Relaxed structures from a DFT study of C on N's site next to Si on Al's site in AlN (P63mc)

They can include metastable forms, forms that only their symmetry keeps from distorting, and reference structures, such as a clean host or a free molecule. Many lattices were held, and may come from another functional. Learned potentials proposed many of the starting structures, and made any amorphous part.

A supercell with the defect (35 Al, 1 C, 35 N and 1 Si atoms), relaxed in r2SCAN:
72
Lattice="-7.7678 -2.6908 -4.9789 7.7678 2.6908 -4.9789 4.6607 -8.0725 4.9789" pbc="T T T"
N -1.579 -0.884 -8.033
N 1.585 -0.888 -8.032
Al 0.002 -1.782 -7.534
N -1.543 -4.486 -5.585
N 1.556 -4.481 -5.584
N 4.665 -4.48 -5.563
N -3.106 -1.798 -5.564
N 0.007 -1.803 -5.617
N 3.138 -1.8 -5.563
N 4.632 0.903 -5.569
Al 1.547 -6.275 -4.976
Al 4.66 -6.291 -4.98
Al -3.09 -3.586 -4.974
Al 0.005 -3.583 -4.999
Al 3.109 -3.59 -4.972
Al -1.545 -0.898 -5.001
Al 1.559 -0.9 -5.001
Al 4.676 -0.877 -4.974
Al 6.201 1.787 -4.966
N 7.768 -0.937 -3.157
N -4.664 -6.278 -3.08
N -1.558 -6.273 -3.069
N 1.546 -6.268 -3.07
N 4.658 -6.282 -3.078
N 7.771 -6.278 -3.076
N -3.085 -3.592 -3.065
N 0.002 -3.597 -3.121
N 3.096 -3.593 -3.064
N 6.208 -3.6 -3.073
N -1.551 -0.895 -3.106
N 1.559 -0.897 -3.107
N 4.667 -0.897 -3.082
Al -3.109 -7.177 -2.485
Al -0.004 -7.18 -2.488
Al 3.1 -7.169 -2.486
Al 6.217 -7.172 -2.483
Al -4.644 -4.483 -2.48
Al -1.527 -4.476 -2.494
Al 1.53 -4.475 -2.494
Al 4.651 -4.494 -2.484
Al 7.765 -4.493 -2.478
Al -3.097 -1.788 -2.488
Al 0.002 -1.805 -2.487
Al 3.102 -1.787 -2.488
Al 6.201 -1.81 -2.495
Al 9.334 -1.81 -2.495
Al 4.652 0.898 -2.481
N -1.548 -9.866 -0.588
N 0 -7.185 -0.588
N 3.098 -7.159 -0.588
N 6.201 -7.169 -0.587
N -1.467 -4.473 -0.551
N 1.469 -4.47 -0.551
N 4.638 -4.483 -0.582
N 7.756 -4.482 -0.58
N 10.861 -4.479 -0.585
N 3.14 -1.788 -0.589
C 0 -1.888 -0.541
Al 0.001 -8.979 0.004
Al -1.543 -6.301 0.013
Al 1.54 -6.298 0.014
Al 4.653 -6.278 0.009
Al 7.754 -6.279 0.006
Si 0 -3.58 0.013
Al 3.093 -3.567 0.004
Al 6.204 -3.584 0.004
Al 1.568 -0.906 0.013
N 1.55 -6.288 1.905
N 4.657 -6.278 1.908
N 7.76 -6.279 1.905
Al 3.108 -7.19 2.494
Al 6.21 -7.187 2.491

A supercell with the defect (35 Al, 1 C, 35 N and 1 Si atoms), relaxed in HSE06:
72
Lattice="-7.7678 -2.6908 -4.9789 7.7678 2.6908 -4.9789 4.6607 -8.0725 4.9789" pbc="T T T"
N -1.578 -0.884 -8.033
N 1.586 -0.888 -8.032
Al 0.002 -1.782 -7.536
N -1.543 -4.485 -5.585
N 1.556 -4.481 -5.585
N 4.665 -4.479 -5.562
N -3.106 -1.798 -5.564
N 0.007 -1.803 -5.617
N 3.139 -1.8 -5.562
N 4.631 0.903 -5.569
Al 1.547 -6.275 -4.976
Al 4.66 -6.291 -4.981
Al -3.089 -3.586 -4.974
Al 0.005 -3.583 -5
Al 3.108 -3.59 -4.972
Al -1.545 -0.898 -5.001
Al 1.559 -0.9 -5.002
Al 4.677 -0.877 -4.974
Al 6.2 1.786 -4.966
N 7.768 -0.938 -3.16
N -4.664 -6.278 -3.08
N -1.558 -6.272 -3.068
N 1.546 -6.267 -3.069
N 4.658 -6.282 -3.078
N 7.771 -6.278 -3.076
N -3.085 -3.592 -3.064
N 0.002 -3.597 -3.122
N 3.096 -3.593 -3.063
N 6.208 -3.6 -3.073
N -1.551 -0.895 -3.107
N 1.559 -0.897 -3.107
N 4.668 -0.897 -3.082
Al -3.11 -7.177 -2.485
Al -0.004 -7.18 -2.488
Al 3.1 -7.169 -2.486
Al 6.217 -7.172 -2.484
Al -4.644 -4.483 -2.48
Al -1.527 -4.476 -2.493
Al 1.53 -4.474 -2.494
Al 4.651 -4.494 -2.484
Al 7.765 -4.493 -2.478
Al -3.096 -1.788 -2.488
Al 0.002 -1.805 -2.487
Al 3.102 -1.787 -2.489
Al 6.201 -1.81 -2.496
Al 9.334 -1.81 -2.496
Al 4.652 0.898 -2.481
N -1.548 -9.866 -0.588
N 0 -7.185 -0.588
N 3.097 -7.159 -0.588
N 6.201 -7.169 -0.587
N 4.637 -4.482 -0.582
N 7.756 -4.481 -0.579
N 10.861 -4.479 -0.585
N 3.14 -1.787 -0.589
N -1.464 -4.472 -0.549
N 1.467 -4.469 -0.549
C 0 -1.89 -0.54
Al 0.001 -8.98 0.004
Al -1.543 -6.301 0.013
Al 1.54 -6.298 0.014
Al 4.653 -6.278 0.009
Al 7.753 -6.279 0.006
Si 0 -3.583 0.013
Al 3.092 -3.567 0.004
Al 6.204 -3.584 0.004
Al 1.568 -0.907 0.013
N 1.55 -6.288 1.905
N 4.657 -6.278 1.909
N 7.76 -6.279 1.905
Al 3.108 -7.19 2.494
Al 6.21 -7.187 2.491

A supercell with the defect (35 Al, 1 C, 35 N and 1 Si atoms), relaxed in PBEsol:
72
Lattice="-7.7678 -2.6908 -4.9789 7.7678 2.6908 -4.9789 4.6607 -8.0725 4.9789" pbc="T T T"
N -1.579 -0.884 -8.033
N 1.586 -0.887 -8.032
Al 0.002 -1.784 -7.539
N -1.542 -4.485 -5.584
N 1.556 -4.481 -5.583
N 4.664 -4.48 -5.562
N -3.106 -1.798 -5.563
N 0.008 -1.803 -5.62
N 3.14 -1.801 -5.562
N 4.632 0.904 -5.569
Al 1.546 -6.274 -4.975
Al 4.66 -6.291 -4.981
Al -3.089 -3.586 -4.973
Al 0.005 -3.582 -4.999
Al 3.108 -3.59 -4.97
Al -1.543 -0.898 -5.004
Al 1.56 -0.901 -5.004
Al 4.679 -0.877 -4.976
Al 6.2 1.788 -4.966
N 7.768 -0.939 -3.157
N -4.665 -6.278 -3.081
N -1.559 -6.272 -3.067
N 1.545 -6.267 -3.068
N 4.658 -6.282 -3.079
N 7.771 -6.278 -3.076
N -3.085 -3.592 -3.064
N 0.002 -3.596 -3.12
N 3.096 -3.592 -3.062
N 6.208 -3.601 -3.072
N -1.55 -0.895 -3.108
N 1.558 -0.897 -3.108
N 4.668 -0.897 -3.082
Al -3.111 -7.177 -2.486
Al -0.004 -7.18 -2.489
Al 3.1 -7.169 -2.487
Al 6.217 -7.172 -2.484
Al -4.644 -4.484 -2.48
Al -1.527 -4.476 -2.492
Al 1.53 -4.474 -2.492
Al 4.651 -4.494 -2.483
Al 7.765 -4.493 -2.478
Al -3.096 -1.788 -2.489
Al 0.002 -1.803 -2.486
Al 3.102 -1.787 -2.489
Al 6.201 -1.81 -2.495
Al 9.334 -1.81 -2.495
Al 4.651 0.897 -2.481
N -1.548 -9.866 -0.588
N 0 -7.185 -0.588
N 3.098 -7.159 -0.588
N 6.201 -7.169 -0.587
N 4.637 -4.482 -0.581
N 7.755 -4.481 -0.578
N 10.86 -4.479 -0.585
N 3.14 -1.786 -0.589
N -1.467 -4.474 -0.55
N 1.469 -4.471 -0.549
C 0 -1.887 -0.539
Al 0.001 -8.979 0.004
Al -1.544 -6.302 0.012
Al 1.541 -6.298 0.014
Al 4.653 -6.278 0.01
Al 7.753 -6.279 0.006
Si 0 -3.583 0.013
Al 3.09 -3.567 0.003
Al 6.203 -3.584 0.004
Al 1.569 -0.905 0.013
N 1.55 -6.288 1.906
N 4.656 -6.278 1.909
N 7.76 -6.28 1.905
Al 3.108 -7.19 2.494
Al 6.209 -7.187 2.49

A supercell with the defect (35 Al, 1 C, 35 N and 1 Si atoms), relaxed in RPBE:
72
Lattice="-7.7678 -2.6908 -4.9789 7.7678 2.6908 -4.9789 4.6607 -8.0725 4.9789" pbc="T T T"
N -1.579 -0.884 -8.033
N 1.586 -0.888 -8.032
Al 0.002 -1.784 -7.54
N -1.542 -4.485 -5.584
N 1.556 -4.481 -5.583
N 4.664 -4.48 -5.562
N -3.106 -1.798 -5.563
N 0.008 -1.803 -5.621
N 3.14 -1.8 -5.561
N 4.633 0.904 -5.569
Al 1.546 -6.274 -4.975
Al 4.66 -6.291 -4.982
Al -3.089 -3.586 -4.973
Al 0.005 -3.582 -5
Al 3.108 -3.59 -4.97
Al -1.543 -0.898 -5.003
Al 1.559 -0.901 -5.004
Al 4.679 -0.877 -4.976
Al 6.201 1.787 -4.967
N 7.768 -0.938 -3.156
N -4.665 -6.278 -3.08
N -1.559 -6.272 -3.067
N 1.545 -6.267 -3.068
N 4.659 -6.282 -3.079
N 7.771 -6.278 -3.076
N -3.085 -3.592 -3.063
N 0.002 -3.595 -3.12
N 3.096 -3.593 -3.062
N 6.208 -3.601 -3.072
N -1.549 -0.896 -3.107
N 1.558 -0.898 -3.108
N 4.667 -0.897 -3.082
Al -3.111 -7.177 -2.486
Al -0.004 -7.18 -2.489
Al 3.1 -7.169 -2.487
Al 6.217 -7.172 -2.484
Al -4.644 -4.484 -2.48
Al -1.527 -4.476 -2.492
Al 1.53 -4.474 -2.493
Al 4.651 -4.494 -2.483
Al 7.765 -4.493 -2.478
Al -3.096 -1.788 -2.489
Al 0.002 -1.804 -2.484
Al 3.101 -1.787 -2.489
Al 6.201 -1.81 -2.495
Al 9.334 -1.81 -2.495
Al 4.652 0.897 -2.481
N -1.549 -9.867 -0.588
N 0 -7.186 -0.588
N 3.098 -7.159 -0.588
N 6.201 -7.169 -0.587
N 4.637 -4.482 -0.581
N 7.755 -4.481 -0.578
N 10.861 -4.479 -0.585
N 3.14 -1.786 -0.589
N -1.467 -4.474 -0.55
N 1.47 -4.471 -0.55
C 0 -1.886 -0.539
Al 0.001 -8.98 0.004
Al -1.544 -6.301 0.012
Al 1.541 -6.298 0.014
Al 4.653 -6.278 0.01
Al 7.753 -6.279 0.006
Si 0 -3.582 0.013
Al 3.091 -3.567 0.002
Al 6.203 -3.584 0.004
Al 1.567 -0.906 0.012
N 1.55 -6.289 1.906
N 4.656 -6.278 1.909
N 7.76 -6.28 1.905
Al 3.108 -7.19 2.494
Al 6.209 -7.188 2.49
